Computed values

* B2 LuAu (Pm-3m, cubic), +1% biaxial strain in the (001) plane: DFT-LDA near-Fermi-level density of states (DOS, window half-width ≈ 0.2 eV) 0.491 states/eV per atom, mean carrier speed at the Fermi energy 6.969 10⁵ m/s
* Ga2 N1 P1 (P3m1, trigonal), +2.4% uniaxial strain along [0001]: r²SCAN near-Fermi-level density of states (DOS, window half-width ≈ 0.2 eV) 0.075 states/eV per atom, energy relative to the unstrained structure 6.989 meV/atom, longitudinal stress in uniaxial tension (+) or compression (−) 5.796 GPa
* Pb2 Se1 Te2 Zn1 (P-3m1, trigonal): DFT-LDA (remark: doubtful) near-Fermi-level density of states (DOS, window half-width ≈ 0.2 eV) 0.042 states/eV per atom
* As1 B1 Ga1 Sb1 (Pmm2, orthorhombic): PBE+D3(BJ) (remark: doubtful) near-Fermi-level density of states (DOS, window half-width ≈ 0.2 eV) 0.055 states/eV per atom
* Ag1 Al1 Co1 (I4mm, tetragonal), +1.6% uniaxial strain along [001]: GGA-PBE (remark: doubtful) near-Fermi-level density of states (DOS, window half-width ≈ 0.2 eV) 0.500 states/eV per atom
* Ni1 Ru1 (P4/mmm, tetragonal), on the lattice of RuIr: PW91 near-Fermi-level density of states (DOS, window half-width ≈ 0.2 eV) 1.677 states/eV per atom, mean carrier speed at the Fermi energy 3.188 10⁵ m/s, maximum atom-resolved spin moment 0.000 μ_B
* Ge2 Nb1 Si2 Ti3 (Pmmm, orthorhombic): GGA-PBEsol (remark: doubtful: the k-mesh, or the interpolation on it, may be too coarse) near-Fermi-level density of states (DOS, window half-width ≈ 0.2 eV) 0.613 states/eV per atom
* ordered W0.75Mo0.25 (R-3m, rhombohedral), -1% biaxial strain in the (0001) plane: r²SCAN near-Fermi-level density of states (DOS, window half-width ≈ 0.2 eV) 0.434 states/eV per atom, mean carrier speed at the Fermi energy 8.156 10⁵ m/s, energy relative to the unstrained structure 5.548 meV/atom, direction-averaged in-plane stress σip (positive for tension) -5.458 GPa
* Fe2 Ni3 (R-3m, rhombohedral): r2SCAN+rVV10 near-Fermi-level density of states (DOS, window half-width ≈ 0.2 eV) 0.922 states/eV per atom, spin polarization around the Fermi energy -71.00 %, maximum atom-resolved spin moment 2.755 μ_B
* Ni1 Pt1 Si1 (F-43m, cubic), -3% biaxial strain in the (110) plane: vdW-DF2 near-Fermi-level density of states (DOS, window half-width ≈ 0.2 eV) 0.447 states/eV per atom, mean carrier speed at the Fermi energy 6.252 10⁵ m/s
* 1T-PtSe2 (P-3m1, trigonal), +1% biaxial strain in the (0001) plane: rev-vdW-DF2 near-Fermi-level density of states (DOS, window half-width ≈ 0.2 eV) 0.251 states/eV per atom, mean carrier speed at the Fermi energy 4.507 10⁵ m/s, energy relative to the unstrained structure 2.235 meV/atom, direction-averaged in-plane stress σip (positive for tension) 1.742 GPa
* As3 Ga4 N1 (P3m1, trigonal): GGA-PBE near-Fermi-level density of states (DOS, window half-width ≈ 0.2 eV) 0.088 states/eV per atom